Simulation summary

| formula | symmetry | system | method | remark | result |
|---|---|---|---|---|---|
| HfO2 | Pca21 | C on O's site, on the O site with 4 Hf neighbours at a mean 2.18 Å, net spin 1 μB at charge +3 and 0 μB at charge +2 | HSE06 + one-dimensional multiphonon theory | it has rearranged away from the named sites; other routes probably dominate; such values missed their lab check badly, and real capture can be far faster | electron-capture cross section of the +3 charge state at 300 K, direct multiphonon process 2.1e-22 cm²; electron-capture cross section of the +3 charge state at 150 K, direct multiphonon process 1.5e-23 cm²; electron-capture cross section of the +3 charge state at 450 K, direct multiphonon process 3.8e-21 cm²; electron capture coefficient Cn at 300 K by direct multiphonon capture, initial charge state +3 1.8e-15 cm³/s; apparent activation energy for thermally activated electron capture, from σn(T) near 300 K, capture at charge +3 0.16 eV |
| hydroxylated α-Al2O3(0001), with 15.3 bridging OH per nm² | - | surface O atom (bonded to 2 Al, and to Ti of the adsorbate; level with the adsorbate-free surface's top heavy atom; one of 3 alike) beside the adsorbed product of the step O-H* + (O)2TiCl2* → (O)3TiCl* + HCl (earlier: TiCl4 binds at O-H and loses Cl as HCl, then the grafted group loses Cl as HCl to another O-H), coverage 0.73 per nm² | r2SCAN on r2SCAN+rVV10 geometries | the product may have lower forms | atoms-in-molecules (AIM) charge on O in the ground state -1.36 e; q_Bader(O) with the core hole (hole charge included) -0.83 e; highest minus lowest initial-state O 1s core-level shift (CLS) among like atoms 0.09 eV |
| O vacancy with added 2 H near the interface of SiO2 on Si0.75Ge0.25(001) strained to Si | - | within Si0.75Ge0.25, 0.3 Å from interface no. 1 | r²SCAN | one site in one model; not checked against measurements | energy required to remove 2 H as free atoms, with the charge staying at 0 5.10 eV; binding energy vs. 2 free H atoms (bound if > 0), Fermi energy at the valence-band maximum of Si0.75Ge0.25 5.10 eV; binding energy relative to 2 free H atoms (positive if bound), Fermi level at mid-gap of Si0.75Ge0.25 5.10 eV; energy to remove 2 H atoms to the free-atom limit, Fermi level at the bottom of the Si0.75Ge0.25 conduction band 5.10 eV |
| amorphous multicomponent oxide with In, Ga and Zn cations in a mole ratio of 1:4:1 | - | Ga atom (bonded to 5 O; 3.85 Å from the defect) at an O vacancy holding two H (charge 0; as two H on metals; the missing O was bonded to 3 Ga and 1 Zn; nearest metals Ga at 1.7 Å, Ga at 2.0 Å, Ga at 2.4 Å, Zn at 2.7 Å and Ga at 3.5 Å) | LAK on r2SCAN geometries | such values missed their lab check; a learned potential made the glass | C_Q(⁷¹Ga) 11.9 MHz |
| an intermediate of the gas-phase insertion AlF3 + GeH2 → Al(GeH2F)F2 | - | singlet, with both the old and the new bonds | ωB97M-V//ωB97X-D3(BJ) | not checked against measurements | ΔH_298 with respect to the isolated reactants -113.6 kJ mol⁻¹ |
| the reaction BH3* + F* → BH2* + HF* on Pt(111) | - | - | harmonic transition-state theory on RPBE//rev-vdW-DF2 | only an estimate, as no saddle converged | log10 kb (s⁻¹ per site, unit coverages) at 300 °C 3.4 |
| monoclinic zirconium oxide | #14 | Fe_i defect, lowest-energy structure on the migration pathway | HSE06 | a rival form or path lies close; the supercell may bias an open shell's anisotropy; not checked against measurements | lowest eigenvalue of the elastic dipole tensor in charge state +3, with the Fermi level at the VBM (positive for lattice expansion) 3.2 eV; intermediate principal value of the force dipole tensor (elastic dipole, positive for dilation of the crystal) in the +3 charge state, EF at the valence band top 12.5 eV; most positive principal value of the elastic dipole tensor for charge state +3, Fermi level pinned at the VBM (positive for an expansive defect) 17.2 eV |
| alpha-quartz silicon dioxide | - | Tc_Si defect, spin state with total moment 3 μB for defect charge -2 and 4 μB for defect charge -3, metastable form of the defect at charge -2 | r²SCAN | an unsure charge correction | mass-weighted atomic displacement between the relaxed -2 and -3 charge states 3.84 amu^½ Å; largest atom displacement on changing charge state, -2/-3 0.36 Å |
| cubic gallium(III) arsenide (GaAs) | #216 | Mn substituting for Ga at the Ga-core Lomer edge dislocation, Burgers vector 1/2⟨110⟩, line along ⟨110⟩, glide plane (001), core structure: 5/7 ring, one defect per 16.0 Å of line | HSE06 on r2SCAN geometries | the same calculation in r2SCAN missed its lab check in Si; may be much too strong, as the cell's other dislocations add to the shear; includes the potential of a charged line, which depends on the cell; the crystal between the cell's cores is strongly sheared | defect–dislocation interaction energy, attraction counted as positive, Fermi energy 0.28 eV above the valence band edge 0.41 eV; defect–dislocation interaction energy, attraction counted as positive, Fermi energy 0.69 eV above the valence band edge 0.32 eV |
| uncovered (110) face of tantalum | - | Cl atom (bonded to 3 Ta of the surface) of reacted SiMe3Cl (split into C3H9Si (on Ta) and Cl (on Ta)), at a coverage of 0.81/nm² | PBEsol ΔSCF on r2SCAN+rVV10 geometries | its lab check passed, but had no case like this; other products may be lower | Cl 2p3/2 core-level binding energy (CLBE, Fermi-level reference, aligned to one measured peak) 199.82 eV |
| the reaction NH3* → NH2* + H* on Ru(10-15) precovered with 1.8 (Cp) per nm² | - | 1.69 nm² cell | harmonic transition-state theory on r2SCAN+rVV10//rev-vdW-DF2 | the same calculation in rev-vdW-DF2 missed its lab check on clean surfaces' barriers; any barrier to entering the layer is left out | decadic logarithm of the reactive sticking coefficient at 300 °C in the absence of blocking by the layer -0.1 |
| amorphous In-Zn mixed oxide with a molar In-to-Zn ratio of 1:1 | - | Zn atom (bonded to 4 O at 1.93 to 2.04 Å), melt-quench model no. 7, without defects | r2SCAN with semicore states | such values missed their lab check; a learned potential made the glass | ⁶⁷Zn quadrupolar coupling constant C_Q 11.3 MHz |
| atomic I adsorbed on Ru/Si-terminated CsCl-type RuSi(110) precovered with 16.5 Ru per nm² | - | periodic surface cell of 0.97 square nanometres | r2SCAN+rVV10//rev-vdW-DF2 | the same calculation in rev-vdW-DF2 missed its lab check on clean surfaces; the program warned about an electronic state | adsorption energy, with more negative values meaning stronger binding -4.22 eV; ΔE_ads relative to the clean surface (positive = weaker adsorption) -1.44 eV |
| hexagonal gallium(III) nitride | - | Cd_Ga–Li_i pair, charge +1, spin 1/2, about Cs symmetry, nucleus: N with 3 Ga at 1.94 to 1.95 Å and 1 Cd at 2.19 Å, with the most spin | HSE06 | - | ¹⁴N HFC principal value Aii (lowest in magnitude) -5.48 MHz; intermediate-magnitude principal value of the ¹⁴N hyperfine tensor -5.52 MHz; ¹⁴N HFC tensor principal value of greatest magnitude 65.0 MHz; core contribution to A_iso(¹⁴N) -23.9 MHz |
| amorphous Ga-Zn mixed oxide with a molar Ga-to-Zn ratio of 1:1 | - | O atom (bonded to 2 Ga and 1 Zn; 2.79 Å from the defect) at an O vacancy (charge 0; the missing O was bonded to 2 Ga and 1 Zn; nearest metals Ga at 1.2 Å, Ga at 1.6 Å, Zn at 2.1 Å, Zn at 2.8 Å and Ga at 3.2 Å) | HSE06 on r2SCAN geometries | such values missed their lab check; a learned potential made the glass | ¹⁷O QCC (C_Q) 4.57 MHz |
| O interstitial near the SiO2/4H-SiC(1-100) interface | - | a-SiO2, 4.7 Å from interface 2, bonding 1 O + 1 Si (charge 0) / 2 Si (charge -2) | r²SCAN | one site in one model; the same calculation in HSE06 missed its lab check | Fermi level above the 4H-SiC VBM at which charge states 0 and -1 have equal formation energy 0.71 eV; Fermi level above the 4H-SiC VBM at which charge states -1 and -2 have equal formation energy 1.02 eV |
| SiGe (space group F-43m) doped with 3.7×10²⁰ cm⁻³ Pb occupying 1.56% of the Ge sublattice | - | neutral dopants arranged periodically in an ordered alloy, fixed undoped r2SCAN cell, without spin-orbit interaction | LAK on r2SCAN geometries | not checked against measurements | Ec(L) − E_CBM in the undoped host 0.451 eV; doping-induced change in the conduction valley offset EL − Ec -0.022 eV |
| a shorted capacitor of polar (Pca21) Hf0.5Zr0.5O2 (111) between Pt(111) electrodes | - | 6 cation planes thick, ordered alloy, fcc Pt strained to fit the film, abrupt single-domain model, polarization counted from cubic fluorite, with 1/2 O removed for each outermost cation at its top interface, polarized away from the top interface | TASK on r2SCAN+rVV10 geometries | not checked against measurements | out-of-plane electric field in the film (negative when opposite to the polarization) 1.8 MV/cm |
| surface obtained by adsorbing 4.6 HBr per nm² on the bare (111) face of bixbyite-structured Y2O3 | - | reaction HBr(g) → HBr(surface, split or whole), in-plane supercell area: 1.94 nm2 | rev-vdW-DF2//r2SCAN+rVV10 | not checked against measurements; a rebuilt layer, which a real surface needn't reach | mean differential reaction energy over the range from zero to this coverage -2.36 eV; average ΔE of reaction over the coverage range from 3.1 per nm² to the present coverage -1.80 eV |
| reaction AlH3(N(CH3)3)* → AlH2(N(CH3)3)* + H* on Al-terminated Al3Ti(110) precovered with 17.9 Ti per nm² | - | periodic surface cell of 1.4 square nanometres | harmonic transition-state theory on r2SCAN+rVV10//rev-vdW-DF2 | the same calculation in rev-vdW-DF2 missed its lab check on clean surfaces' barriers; the surface itself rearranges; the program warned about an electronic state; may be too fast, as any rise to the separated fragments isn't counted | log10 of the reactive uptake coefficient per gas-surface collision at T = 300 °C 0.0 |
| F-terminated bixbyite In2O3(111) (3.4 F nm⁻²) | - | ligand transfer F* + AlH(CH3)2 → H* + AlF(CH3)2, which hands H to a top In atom (originally bonded to 3 O and 3 F), in-plane supercell area: 1.78 nm2 | r2SCAN+rVV10 | - | new H–In bond length in the product 1.97 Å |
| Si-terminated TaSi2(10-12) surface with one Si atom at 1.9 Å depth replaced by Nb | - | - | rev-vdW-DF2 | this method missed its lab check on pure metals | Nb_Si defect formation energy with chemical potentials from solid Nb and solid Si 1.72 eV; segregation energy relative to the equivalent site 4.2 Å below the surface (negative if this site is favored) -0.13 eV |
| Ga2O3 in the amorphous phase | - | Ga atom (bonded to 4 O at 1.84 to 1.92 Å), melt-quench model no. 7, without defects | r2SCAN with semicore states | such values missed their lab check; a learned potential made the glass | C_Q(⁷¹Ga) -22.5 MHz |
| cubic AlGa3P4 | #215 | In_Ga defect, ordered alloy, chemical potentials referenced to the elemental phases | r2SCAN with HSE06 band edges | not checked against measurements | formation energy with the Fermi level at midgap 0.48 eV; ground-state defect charge for EF − EV = Eg/2 0.00 e |
| MoH2Cp2* → MoH2(Cp)* + (Cp)* on Mo(110) precovered with 6.8 O per nm² | - | periodic surface cell of 1.75 square nanometres | RPBE//rev-vdW-DF2 | - | transition-state energy relative to the gas-phase reactant -1.26 eV |
| gas-phase dissociative electron attachment e⁻ + Co(acac)(C4H6) → Co(C4H6) + acac⁻ | - | acac: acetylacetonato, ligand: butadiene | ωB97M-V//ωB97X-D3(BJ) | not checked against measurements; spin-contaminated; a ground state's spin is unsure | thermochemical reaction threshold ΔE(0 K) 1.73 eV |
| cubic boron nitride (BN) | #216 | N-site As at a perfect (undissociated) screw dislocation, b = 1/2⟨110⟩, line direction ⟨110⟩, lowest-energy core structure found, one defect per 10.2 Å of line | r²SCAN | - | shortest interatomic distance from As in the bulk crystal (charge state 0) 1.82 Å; Löwdin atomic charge on As in the bulk (q = 0) 0.71 e; V_rel in bulk (charge state 0) 13.5 Å3 |
| amorphous multicomponent oxide with In, Ga and Zn cations in a mole ratio of 2:1:3 | - | O atom (bonded to 1 In and 3 Zn; to 1 In and 2 Zn without the defect; 2.76 Å from the defect) at an O vacancy holding one H (charge +1; as H on metal; the missing O was bonded to 1 In, 1 Ga and 2 Zn; nearest metals Zn at 1.8 Å, Zn at 1.9 Å, In at 2.2 Å, Ga at 2.3 Å and Zn at 3.4 Å) | r²SCAN | not checked against measurements; a learned potential made the glass; without the cell's charged background, about 0.2 eV higher per unit of positive charge; with the core hole its sign may differ | O 1s binding energy shift in the initial-state approximation, relative to the O mean in the pristine film -0.44 eV; O 1s BE shift (initial state only, same atom, defective minus pristine) 0.34 eV |
| orthorhombic AlCu3 | #59 | freestanding 0.64-nm-diameter nanowire oriented along the [001] direction, repeat unit Al3Cu9 (12 atoms), axes chosen so that a is shorter than b | RPBE on rescaled r2SCAN geometries | partly reconstructed from the ideal cut | Fermi-level DOS per atom 0.589 states/(eV atom) |
| cubic carbon (C) | #227 | Si_C at the 60° perfect dislocation, Burgers vector 1/2⟨110⟩, line along ⟨110⟩, glide plane (111), core structure: glide set, with a 5/7 ring and its core atoms paired along the line, one defect per 10.1 Å of line | r²SCAN | this method missed its lab check in Si | defect–dislocation interaction energy, attraction counted as positive, Fermi energy 0.06 eV above the valence band edge 4.02 eV; defect–dislocation interaction energy, attraction counted as positive, Fermi energy 3.38 eV above the valence band edge 4.45 eV |
| amorphous multicomponent oxide with In, Ga and Zn cations in a mole ratio of 3:2:1 | - | Ga atom (bonded to 4 O at 1.85 to 1.88 Å), melt-quench model no. 6, without defects | LAK on r2SCAN geometries | such values missed their lab check; a learned potential made the glass | C_Q(⁷¹Ga) 11.2 MHz |
| reaction RuCl4* + AlCl3* → AlCl4* + RuCl3* on the Al/Ru-terminated RuAl(110) surface | - | - | rev-vdW-DF2 | this method puts whole depositions too far uphill | reaction energy at infinite separation of the adsorbed species 0.87 eV |